Computed values

Crystal	System	Theory	Remark	Electromechanical coupling kt² [%]
wurtzite GaN co-doped with Zn (16.7% of cation sites) and Ti (16.7% of cation sites)	stress-free, one quasi-random Ga32Zn8Ti8N48 cell	r2SCAN+rVV10	not checked against measurements	2.5
wurtzite AlN co-doped with Mg (8.33% of cation sites) and Hf (8.33% of cation sites)	(0001) film at +1% biaxial strain, one quasi-random Al40Mg4Hf4N48 cell	r2SCAN meta-GGA	the same calculation in r2SCAN+rVV10 missed its lab check	13.8
indium-doped wurtzite AlN, 25% of cation sites, column-ordered along the c direction	stress-free, Al36In12N48 cell	DFT-LDA	the same calculation in r2SCAN+rVV10 missed its lab check	6.2
wurtzite AlN containing 33.3 at.% dysprosium relative to total cations	stress-free, one quasi-random Al32Dy16N48 cell	GGA-PBEsol	the same calculation in r2SCAN+rVV10 missed its lab check	13.9
wurtzite Al0.67Sc0.33N containing 16.7 at.% gallium relative to total cations	(0001) film at -1% biaxial strain, one quasi-random Al24Sc16Ga8N48 cell	r2SCAN+rVV10	this method missed its lab check	12.8
wurtzite Al0.75Sc0.25N with La on 8.33% of the cation sites	(0001) film at -3% biaxial strain, one quasi-random Al32Sc12La4N48 cell	DFT-LDA	the same calculation in r2SCAN+rVV10 missed its lab check	10.3
wurtzite GaN with Y on 8.33% of the cation sites	stress-free, one quasi-random Ga44Y4N48 cell	r2SCAN+rVV10	not checked against measurements	3.6
wurtzite AlN co-doped with In (12.5% of cation sites) and Y (12.5% of cation sites)	stress-free, one quasi-random Al36In6Y6N48 cell	r2SCAN meta-GGA	the same calculation in r2SCAN+rVV10 missed its lab check	8.4
wurtzite GaN containing 8.33 at.% indium relative to total cations	(0001) film at 0% biaxial strain, one quasi-random Ga44In4N48 cell	GGA-PBEsol	not checked against measurements	1.7
wurtzite ZnO with Ca on 8.33% of the cation sites	(0001) film at -3% biaxial strain, one quasi-random Zn44Ca4O48 cell	DFT-LDA	not checked against measurements	4.3
wurtzite Al0.67Sc0.33N containing 16.7 at.% indium relative to total cations	stress-free, one quasi-random Al24Sc16In8N48 cell	DFT-LDA	the same calculation in r2SCAN+rVV10 missed its lab check	20.3
wurtzite-type AlN doped with zinc on 8.33% of the cation sites and oxygen on 8.33% of the anion sites	stress-free, one quasi-random Al44Zn4N44O4 cell	DFT-LDA	the same calculation in r2SCAN+rVV10 missed its lab check	7.5
wurtzite Al0.83Sc0.17N with In on 8.33% of the cation sites	stress-free, one quasi-random Al36Sc8In4N48 cell	HSE06 hybrid DFT	the same calculation in r2SCAN+rVV10 missed its lab check	11.0
wurtzite-phase AlN in which 12.5% of the cations are replaced by magnesium and 12.5% by hafnium, with every second basal cation layer left undoped	stress-free, Al36Mg6Hf6N48 cell	r2SCAN+rVV10	this method missed its lab check	10.4
wurtzite ZnO with Li on 8.33% of the cation sites and Sc on 8.33% of the cation sites	stress-free, one quasi-random Zn40Li4Sc4O48 cell	DFT-LDA	not checked against measurements	9.2
wurtzite-type Zn0.67Mg0.33O containing Y at 8.33% of cation sites and charge-balancing cation vacancies at 4.17% of cation sites	stress-free, one quasi-random Zn26Mg16Y4O48 cell	HSE06 hybrid DFT	not checked against measurements	11.3
wurtzite AlN with Ca on 8.33% of the cation sites and Zr on 8.33% of the cation sites	(0001) film at +1% biaxial strain, one quasi-random Al40Ca4Zr4N48 cell	DFT-LDA	the same calculation in r2SCAN+rVV10 missed its lab check	15.3
wurtzite Al0.67Sc0.33N containing 8.33 at.% gallium relative to total cations	stress-free, one quasi-random Al28Sc16Ga4N48 cell	DFT-LDA	the same calculation in r2SCAN+rVV10 missed its lab check	24.4
wurtzite AlN containing 33.3 at.% gadolinium relative to total cations	(0001) film at +3% biaxial strain, one quasi-random Al32Gd16N48 cell	GGA-PBEsol	the same calculation in r2SCAN+rVV10 missed its lab check	18.0
wurtzite GaN with B on 4.17% of the cation sites	(0001) film at +3% biaxial strain, one quasi-random Ga46B2N48 cell	r2SCAN+rVV10	not checked against measurements	3.6
wurtzite AlN with Y on 33.3% of the cation sites	(0001) film at +1% biaxial strain, one quasi-random Al32Y16N48 cell	r2SCAN meta-GGA	the same calculation in r2SCAN+rVV10 missed its lab check	14.8
wurtzite AlN co-doped with Zn (8.33% of cation sites) and Si (8.33% of cation sites)	(0001) film at +3% biaxial strain, one quasi-random Al40Zn4Si4N48 cell	r2SCAN meta-GGA	the same calculation in r2SCAN+rVV10 missed its lab check	12.6
wurtzite GaN with Gd on 41.7% of the cation sites	stress-free, one quasi-random Ga28Gd20N48 cell	r2SCAN meta-GGA	not checked against measurements	8.8
wurtzite Al0.75Sc0.25N containing 2.08 at.% boron relative to total cations	stress-free, one quasi-random Al35Sc12BN48 cell	HSE06 hybrid DFT	the same calculation in r2SCAN+rVV10 missed its lab check	16.7
wurtzite AlN containing 41.7 at.% scandium relative to total cations	(0001) film at -3% biaxial strain, one quasi-random Al28Sc20N48 cell	r2SCAN meta-GGA	the same calculation in r2SCAN+rVV10 missed its lab check	7.7
wurtzite-type AlN containing Si at 6.25% of cation sites and charge-balancing cation vacancies at 2.08% of cation sites	(0001) film at +3% biaxial strain, one quasi-random Al44Si3N48 cell	GGA-PBEsol	the same calculation in r2SCAN+rVV10 missed its lab check	17.5
GaN in the wurtzite structure	(0001) film at +3% biaxial strain	GGA-PBEsol	not checked against measurements	3.5
ZnO in the wurtzite structure	(0001) film at -2% biaxial strain	r2SCAN+rVV10	not checked against measurements	5.3
wurtzite GaN co-doped with Be (8.33% of cation sites) and Ti (8.33% of cation sites)	stress-free, one quasi-random Ga40Be4Ti4N48 cell	HSE06 hybrid DFT	not checked against measurements	1.4
wurtzite ZnO co-doped with Li (4.17% of cation sites) and B (4.17% of cation sites)	stress-free, one quasi-random Zn44Li2B2O48 cell	DFT-LDA	not checked against measurements	7.1
wurtzite GaN containing 16.7 at.% boron relative to total cations	(0001) film at +3% biaxial strain, one quasi-random Ga40B8N48 cell	GGA-PBEsol	not checked against measurements	3.1
wurtzite ZnO with S on 2.08% of the anion sites	stress-free, Zn48O47S cell	r2SCAN meta-GGA	not checked against measurements	7.5